First-principles data

Compound & Space group & Functional & Remark & Pugh's ratio B/G & Longitudinal sound velocity [km/s] & Transverse elastic wave velocity v_t [km/s] & Average elastic wave velocity v_m [km/s] & θ_D [K] & Minimum lattice thermal conductivity [W/mK] \\
\hline
Zr3GeB & Cmcm & r²SCAN & metallic, and in good metals electrons carry most of the heat & 1.84 & 5.92 & 3.32 & 3.70 & 418 & 1.0 \\
C2H6N4O4PRb & Fdd2 & r²SCAN+rVV10 & - & 2.05 & 4.59 & 2.50 & 2.78 & 382 & 1.1 \\